Simulation summary

With DFT (r2SCAN), we obtain for monoclinic Ca2YNbO6 (No. 12) a hull distance of 41 meV atom⁻¹, a cohesion energy of 6.54 eV atom⁻¹ and a density of 4.47 g/cm³.
Calculations on orthorhombic FeAm3O6 (No. 36) with r²SCAN+U shifted to the HSE06 gap yield a refractive index extrapolated to infinite wavelength of 2.47, an electronic contribution to the dielectric constant of 6.09, a real refractive index (589 nm) of 3.01, a static electronic birefringence of 0.096, a birefringence at 589 nm of 0.203 and a photon energy at which the direct absorption coefficient reaches 1 μm⁻¹ of 2.22 eV.
Calculations on orthorhombic Ba3Ag2Au3 (No. 63) with DFT (r2SCAN) yield a mean Bader basin volume V_Bader of Ba of 28.8 Å3, a mean Bader basin volume V_Bader of Ag of 26.9 Å3 and a mean Bader basin volume V_Bader of Au of 33.8 Å3.
With DFT (r2SCAN), we obtain for tetragonal Li2AcInS4 (No. 121) a splitting of the top two valence bands of 0.55 eV.
With r²SCAN+rVV10 shifted to the HSE06 gap, we obtain for trigonal CsLaGeI6 (No. 149) a photon energy at which the direct absorption coefficient reaches 1 μm⁻¹ of 3.59 eV, a calculated absorption threshold measured from the band-gap energy of 0.02 eV, a photon energy at which the direct absorption coefficient reaches 10 μm⁻¹ of 3.71 eV, a direct optical absorption coefficient α at λ = 589 nm of 0.00 per μm and an ideal solar cell efficiency for a 0.5 μm thick absorber with direct absorption only of 0.9 %.
Calculations on NaScS2 (R-3m) with DFT (r2SCAN) yield a splitting of the top two valence bands of 0.00 eV.
With r²SCAN+rVV10 shifted to the HSE06 gap, we obtain for orthorhombic C4H4Br2O2 (No. 61) a na(589 nm) of 1.83, a refractive index nb at 589 nm of 1.77 and a nc(589 nm) of 1.67.
With DFT (r2SCAN), we obtain for La3Ru4P4 (Immm) an ε′(633 nm) of 3.4 and an imaginary part of the dielectric function at 633 nm of 19.
With r²SCAN+rVV10, we obtain for La2GeSb (Cmcm) a Ge-site Vzz of -13.7 ×10²¹ V/m², a ηQ(Ge) of 0.25, an abs(CQ) for Ge of 65.0 MHz, a highest Ge NQR frequency of 10.8 MHz, a Sb-site Vzz of 0.45 ×10²¹ V/m² and a ηQ(Sb) of 0.13.
With DFT (r2SCAN), we obtain for monoclinic La8IrCu2 (No. 12) a N_5d(EF) of La in states/(eV·La atom) of 0.79, a N_4f(EF) of La in states/(eV·La atom) of 0.093, a N_5d(EF) of Ir in states/(eV·Ir atom) of 0.23 and a N_3d(EF) of Cu in states/(eV·Cu atom) of 0.092.
With DFT (r2SCAN), we obtain for Ce8Re13B12 (R-3m) a R at λ = 450 nm of 53 %, a R at λ = 550 nm of 53 %, a R at λ = 633 nm of 56 % and a R at λ = 650 nm of 56 %.
Calculations on Sc6SnTe5 (C2/m) with r²SCAN+rVV10 yield a distance between the nearest scandium and tin atoms of 2.84 angstrom and a distance between the nearest scandium and tellurium atoms of 2.93 angstrom.
With DFT (r2SCAN), we obtain for tetragonal Mg5InSn4 (No. 123) a distance between the nearest magnesium and indium atoms of 3.13 angstrom and a distance between the nearest magnesium and tin atoms of 3.13 angstrom.
With DFT (r2SCAN), we obtain for tetragonal Ba5Y (No. 123) a DOS at the Fermi level of 0.96 per eV per atom.
With DFT (r2SCAN), we obtain for tetragonal Zr2MoPt (No. 123) an average Bader charge of Zr of 1.38 e, an average Bader charge of Mo of -1.07 e and an average Bader charge of Pt of -1.69 e.
With DFT (r2SCAN), we obtain for hexagonal BaMg2Pt3 (No. 191) a number of electrons in occupied 5p states per Ba atom of 6.0, a DOS-weighted average of E − EF over occupied Ba 5p states of -13.57 eV, a number of electrons in occupied 5d states per Pt atom of 9.4 and a DOS-weighted average of E − EF over occupied Pt 5d states of -3.07 eV.
Calculations on trigonal Sr3Au4Zn2In2 (No. 164) with DFT (r2SCAN) yield a mean Bader basin volume V_Bader of Sr of 19.7 Å3, a mean Bader basin volume V_Bader of Au of 33.5 Å3, a mean Bader basin volume V_Bader of Zn of 21.3 Å3 and a mean Bader basin volume V_Bader of In of 24.6 Å3.
Calculations on orthorhombic Y2Pd2Ge3 (No. 63) with DFT (r2SCAN) yield a number of electrons in occupied 4p states per Ge atom of 2.9 and a DOS-weighted average of E − EF over occupied Ge 4p states of -3.36 eV.
Calculations on tetragonal Pd4Pt4Ga (No. 139) with DFT (r2SCAN) yield a resistivity–mean free path product along the worst axis of 7.78 ×10⁻¹⁶ Ω m².
Calculations on La2RhPtSi4 (Amm2) with DFT (r2SCAN) yield a density of 7.45 g/cm³.
Calculations on monoclinic V6NS2 (No. 12) with DFT (r2SCAN) yield an average volume per atom of 12 Å^3/atom.
With DFT (r2SCAN), we obtain for hexagonal Ti3SiC2 (No. 194) a 11 component of the elastic stiffness tensor in Voigt notation of 383 GPa, a 12 component of the elastic stiffness tensor in Voigt notation of 91.0 GPa, a 13 component of the elastic stiffness tensor in Voigt notation of 105 GPa, a 33 component of the elastic stiffness tensor in Voigt notation of 373 GPa and a 44 component of the elastic stiffness tensor in Voigt notation of 158 GPa.
With DFT (r2SCAN), we obtain for orthorhombic Cs5Cd2Tl11 (No. 38) a resistivity–mean free path product along the worst axis of 527 ×10⁻¹⁶ Ω m².
Calculations on monoclinic Hf3Zr2Sb2 (No. 12) with DFT (r2SCAN) yield an unscreened Drude plasma energy of 2.75 eV, a smallest principal value of unscreened ħω_p of 2.47 eV, a lowest-energy plasmon of 17.67 eV, a solar absorptance of an opaque sample of 47 %, a visible light transmittance of a 10 nm film of 26 % and a hyperbolic window width of 0.00 eV.